Simulation summary

Compound, Symmetry, Case, Method, Remark, Result
N_O defect in a-In-Ga-Zn-O with a cation ratio of In:Ga:Zn = 2:3:1, -, "charge +1, as N bonded to an O, with O bonded to Zn at 1.96 Å, In at 2.42 Å, and N bonded to Ga at 1.90 Å, Zn at 1.96 Å, In at 2.21 Å", r2SCAN, a learned potential made the glass, "O-N bond length 1.501 Å; highest harmonic wavenumber of the defect's atoms, with the host held 818 cm-1; Bader charge of that O -0.89 e; Bader charge of that N -0.90 e"
wurtzite AlN, P63mc, "C on Al's site, charge -1, C relaxed off the site, no free-carrier scattering, 1e20 defects/cm³", HSE06 (partly with r²SCAN force constants) + T-matrix and Boltzmann transport, the same calculation in r2SCAN missed its lab check on dopants that give free carriers, mean phonon-defect scattering rate from the mass change alone (2 THz) 0.034 ns⁻¹; mean phonon-defect scattering rate from the mass change alone (3 THz) 0.17 ns⁻¹; mean phonon-defect scattering rate from the mass change alone (4 THz) 0.52 ns⁻¹; mean phonon-defect scattering rate from the mass change alone (6 THz) 2.7 ns⁻¹; mean phonon-defect scattering rate from the mass change alone (8 THz) 16 ns⁻¹; mean phonon-defect scattering rate from the mass change alone (12 THz) 57 ns⁻¹
amorphous SiO2 with 4.1 OH per nm², -, "(cyclopentadienyl)tris(dimethylamido)hafnium adsorbed on a full inhibitor layer of trimethoxy(phenyl)silane (bound by SiPh(OMe)3 + H* → SiC8H11O2* + CH4O; 2.1 per nm²), 1.45 nm² cell", r²SCAN+rVV10, not checked against measurements; one patch of a glass that a learned potential made; the slab has a lower form, molecular adsorption energy (negative if bound) -0.78 eV
SiCl4 adsorbed on amorphous Si3N4 with 4.3 F and 4.3 NH per nm², -, "coverage 0.86 per nm², intact", r²SCAN+rVV10, "one small patch, and a learned potential made the glass; the surface is metastable, as it has a lower form", shortest nonbonded distance from adsorbate Cl to surface H 2.67 Å; largest change in Si-Cl bond length on adsorption 0.012 Å
low-density amorphous InGaZnO4 (5.53 g/cm³), -, "O atom (bonded to 1 In and 2 Ga; 3.08 Å from the defect) at interstitial H (charge +1; as a hydroxyl; nearest metals In at 2.6 Å, In at 2.6 Å, In at 2.7 Å, Ga at 2.8 Å and Ga at 2.8 Å)", r2SCAN, such values missed their lab check; a learned potential made the glass; includes a lasting rearrangement of the glass, quadrupole coupling C_Q of ¹⁷O 5.59 MHz; field-gradient asymmetry η 0.09
"hydroxylated monoclinic HfO2(-111), with 2.3 terminal OH and 2.3 bridging OH per nm²", -, "reaction O-H* + Si2Cl6 → O-Si(SiCl3)Cl2* + HCl (first ligand exchange; SiCl3 = trichlorosilyl), 1.31 nm² cell", ωB97M-V//r²SCAN+rVV10, not checked against measurements, "adsorption energy before reaction (negative if bound) -1.72 eV; reaction energy (from the separated reactants to the separated products) -1.63 eV; reaction energy (from the separated reactants to the adsorbed products, before desorption) -2.25 eV; desorption energy of the gaseous product 0.62 eV"
isolated system of one neutral silver atom and one neutral iridium atom, -, most stable electronic state found within the spin-unrestricted approach, scalar-relativistic r²SCAN, "spin-contaminated, so the true ground state's may differ", net number of unpaired spins (0.45 Å apart) 2; net number of unpaired spins (0.5 Å apart) 0.00; net number of unpaired spins (0.6 Å apart) 0.00; net number of unpaired spins (0.7 Å apart) 0.00
gaseous Hf(MeCp)Me, -, name: methyl(methylcyclopentadienyl)hafnium, PBE0-D3(BJ)//ωB97X-D3(BJ), -, electronic energy of the triplet relative to the singlet 0.05 eV
the reaction W(CO)6(g) + 2 SiH3N(CH3)2(g) → WSi2(s) + 2 HN(CH3)2(g) + 6 CO(g) + 2 H2(g), -, -, optB88-vdW//rev-vdW-DF2, "this method missed its lab check, putting depositions too far uphill", electronic reaction energy 4.64 eV; reaction free energy with each gas at 1 bar (200 °C) -0.04 eV; reaction free energy with each gas at 1 bar (300 °C) -0.95 eV; reaction free energy with each gas at 1 bar (400 °C) -1.86 eV
Ru(0001) (clean surface), -, "reaction HfCl4 → HfCl3* + Cl* at a full inhibitor layer of pentanenitrile (bound by BuCN → C5H8N* + ½ H2; 2.5 per nm²), less one molecule per cell,, in-plane cell area 1.57 nm², pressure of the gas 10 Pa", transition-state theory on rev-vdW-DF2//r²SCAN+rVV10, "not checked against measurements; other bonds change too; the product can fall back, so it assumes a further step that takes 1 s; with estimated vibrations", "log10 of the net rate per site in s⁻¹, ignoring competing reactions (150 °C) -1.6; log10 of the net rate per site in s⁻¹, ignoring competing reactions (250 °C) -1.2; log10 of the net rate per site in s⁻¹, ignoring competing reactions (350 °C) -0.9"
Cu3Pd, "Pm-3m, cubic", "shear displacement of 1/6[11-2] across the (111) slip plane, interplanar spacing 2.12 Å at the slip plane", PBEsol on r²SCAN geometries, not checked against measurements, unstable stacking fault energy (relaxed only along the normal) 196 mJ/m²; fault energy after the whole slip (relaxed only along the normal) 128 mJ/m²
ferroelectric LiNbO3, R3c, "Ru on Nb's site, with the pure elements as reservoirs", HSE06, a hybrid suits this metal reservoir poorly; not checked against measurements, formation energy with Fermi level at valence band top (charge -1) 9.96 eV; formation energy with Fermi level at valence band top (charge -2) 13.37 eV; formation energy with Fermi level at valence band top (charge -3) 17.43 eV
gaseous Ir(hfac)⁺, -, "doublet, cation of: (hexafluoroacetylacetonato)iridium", ωB97X-D3(BJ), -, Ir-O distance (center to ligand) 1.920 Å; O-Ir-O angle 99 degrees
α-Al2O3, R-3c, "vacancy of O next to a vacancy of O, charge +1, spin 1/2, about Ci symmetry, nucleus: O with 4 Al at 1.87 to 1.96 Å, 3.22 Å from the atom with the most spin, mean of 2 alike", HSE06, -, principal ¹⁷O hyperfine value (smallest in size) -11.8 MHz; principal ¹⁷O hyperfine value (middle in size) -11.8 MHz; principal ¹⁷O hyperfine value (largest in size) -20.5 MHz; core-polarization part of the isotropic ¹⁷O hyperfine coupling 2.04 MHz
reaction Mo((CH3)3CN)2Cl2* + Zn(C2H5)2* → Mo((CH3)3CN)2Cl* + Zn(C2H5)2Cl* on Mo(110), -, -, harmonic transition-state theory on optB88-vdW//rev-vdW-DF2, "the same calculation in rev-vdW-DF2 missed its lab check on barriers; close to its periodic image, so may depend on the cell's size; the barrier may be far too high, as the path may not begin at the reactant's lowest pose; only an estimate, as no saddle converged; a reactant or product has no intact minimum", "log10 of the forward rate constant in s⁻¹ (200 °C, per site at unit coverages) -2.0; log10 of the forward rate constant in s⁻¹ (300 °C, per site at unit coverages) 0.2; log10 of the forward rate constant in s⁻¹ (400 °C, per site at unit coverages) 1.8"
Si(100)-(2×1):H with one H per dimer atom, -, "reaction Si-H* + RuCp2 → Si-Ru(C5H5)* + CpH (RuCp2 = bis(cyclopentadienyl)ruthenium), in-plane cell area 1.18 nm², pressure of the gas 10 Pa", transition-state theory on r²SCAN+rVV10, this method missed its lab check on sticking probabilities, Arrhenius activation energy of the reaction from the adsorbed state (250 °C) 1.80 eV; log10 of the prefactor of the reaction from the adsorbed state in s⁻¹ (250 °C) 12.9; log10 of the rate constant of the reaction from the adsorbed state in s⁻¹ (250 °C) -4.4; log10 of the reverse rate constant in s⁻¹ (250 °C) 12.3; log10 of the reaction probability per collision (250 °C) -16.5
4H-silicon carbide, -, "Fe_i defect, N↑ − N↓ equivalent to 3 μB at q = +1 and 2 μB at q = 0, higher-lying local minimum at q = +1", HSE06, "from an extrapolated curve; such barriers missed their lab check, and real ones can be far lower", classical capture barrier from the configuration-coordinate curves (electron capture at charge +1) 0.93 eV; classical capture barrier from the configuration-coordinate curves (hole capture at charge 0) 1.13 eV
Al3Ta (tantalum trialuminide), "I4/mmm, tetragonal", "Ta_Al–V_Al defect complex, D0₂₂ phase", PBEsol + transition-state theory with r²SCAN vibrations, the same calculation in r2SCAN missed its lab check on diffusion in compounds, log10 of the defect's own diffusion coefficient in cm²/s at 300 °C (in the basal plane) -14.7
Ge (germanium), "P6_3/mmc, hexagonal", "interstitial Cu at the I3 (T2) stacking fault on (0001), net charge +1, measured from its minimum-energy position in the bulk", HSE06 on r²SCAN geometries (VASP), not checked against measurements; the reference site may not be converged, "site energy (1.7 Å from the fault's middle, beside 6 Ge) 0.044 eV"
gas-phase dissociation GeMe3(SiCl3)⁺ → GeMe2(SiCl3) + CH3⁺, -, -, ωB97M-V//ωB97X-D3(BJ), not checked against measurements, dissociation energy at 0 K 4.28 eV
an isolated pair of neutral Nb and Cd atoms, -, "lowest electronic state found, relative to the separate atoms", scalar-relativistic r²SCAN, not checked against measurements, interaction energy (2.2 Å apart) 1.319 eV; interaction energy (2.4 Å apart) 0.197 eV; interaction energy (2.6 Å apart) -0.282 eV; interaction energy (2.8 Å apart) -0.457 eV
Rh thermal ALD on Rh(111) with RhF6 as the precursor and CH3OH as the co-reactant, -, "doses: 10 Pa for 2 s then 100 Pa for 10 s, with 5 s purges", a mean-field microkinetic model on RPBE//rev-vdW-DF2 (worse than guessing on published processes), "this model missed its lab check; saturation is unsure, as dense layers rebuild the surface; near this end, etching may be this functional's error", highest temperature of the ALD window (scanned from 50 to 400 °C) 325 °C
elementary step SiBr3N(CH3)2* + * → SiBr2N(CH3)2* + Br* on C54-TiSi2(111) with Si termination, -, -, rev-vdW-DF2, not checked against measurements, reaction energy (each species adsorbed separately) -1.11 eV
gas-phase reaction TaCl4(OiPr) → TaHCl4 + Me2CO, -, -, PBE0-D3(BJ), a structure keeps a stray imaginary mode, magnitude of the transition state's imaginary frequency 113 cm-1; C-H distance in the transition state (breaking bond) 2.116 Å; Ta-O distance in the transition state (breaking bond) 2.178 Å; Ta-H distance in the transition state (forming bond) 1.791 Å
"O-covered TiN(111) (1 ML O in the sites the next N layer would occupy), 1/3 of the O carrying H", -, "reaction O-H* + MoCl5 → O-MoCl4* + HCl at a full inhibitor layer of trimethoxy(propyl)silane (bound by Si(nPr)(OMe)3 + H* → SiC5H13O2* + CH4O; 1.8 per nm²), less one molecule per cell,, in-plane cell area 1.62 nm², pressure of the gas 10 Pa", transition-state theory on rev-vdW-DF2//r²SCAN+rVV10, "not checked against measurements; each molecule is taken to wait as the bound ion; the adsorbed precursor is ionized, so this holds only at about one per cell; with estimated vibrations", Arrhenius activation energy of the reaction from the adsorbed state (400 °C) 0.74 eV; log10 of the rate constant of the reaction from the adsorbed state in s⁻¹ (400 °C) 7.9
the reaction SiH3SiH* → SiH3* + SiH* on Si-terminated Mo3Si(110), -, -, r²SCAN+rVV10//rev-vdW-DF2, the same calculation in rev-vdW-DF2 missed its lab check; an adsorbate has partly split, activation barrier from the adsorbed reactant 0.54 eV
perovskite-phase BaTiO3 with Sn occupying 6 of the Ti sites in 8 formula units, -, "single SQS, zero stress, space group P4mm, pseudocubic axes a ≤ b ≤ c", PBEsol on r²SCAN+rVV10 geometries, this method missed its lab check, optical permittivity along a 5.04; optical permittivity along b 5.04; optical permittivity along c 4.89
organosilicate glass (SiCOH) with CH2 as a quarter of its bridges (modelled as Si32C16O48H32), -, "reaction Si-C + HCl → Si-Cl + H-C of one molecule with one Si-C bond, at one 1.87 Å bond picked for a low transition state, with the attacked Si bonded to 2 O and 2 C, and the leaving C to 2 H and 2 Si at angles of 108°, 108° and 120° to the bond", r²SCAN on r²SCAN+rVV10 geometries, not checked against measurements; the glass is a bond-switching model, energy of the molecule beside the bond before it reacts (relative to the free gas and the empty glass) -0.09 eV
gas-phase reaction AlMeCl2 + NH3 → AlMeCl(NH2) + HCl, -, -, PBE0-D3(BJ), not checked against measurements, reaction enthalpy at 298 K 63.5 kJ/mol; reaction entropy at 298 K and 1 bar 0 J/(mol K)
dissociation of adsorbed CH3CHO into adsorbed CH3CO and H on the Al/Rh-terminated RhAl(110) surface, -, -, RPBE//rev-vdW-DF2, not checked against measurements, reaction energy (each species adsorbed separately) -0.58 eV
short-circuited metal-ferroelectric-metal capacitor of P4mm BaTiO3(001) with RuO2-terminated SrRuO3(001) as the metal, -, "17 cation planes thick, ending in BaO, cubic perovskite SrRuO3 strained to fit the film, abrupt single-domain model, with Sr in place of all the outermost cations at its top interface, at the top electrode", PBEsol on r²SCAN+rVV10 geometries, the same calculation in r2SCAN+rVV10 missed its lab check; sensitive to spin; a band edge may be pinned at the Fermi level; includes any change in the interface's bonding, change in the electron barrier on polarization switching (pointing away from the electrode minus toward it) 0.72 eV
MgO (magnesium oxide), -, "N_O defect, charge state +1, total spin 1, approximate point group D3d", HSE06, -, net spin on all the Mg atoms 0.06 electrons; net spin on all the N atoms 1.52 electrons; net spin on all the O atoms 0.42 electrons